First-principles data

Formula, System, Method, Remark, Surface energy γ [J/m2]
rhombohedral GeTe (11-20) surface, 10.4 Å thick film, SCAN, doubtful: it includes the strain energy of another functional's geometry, 0.37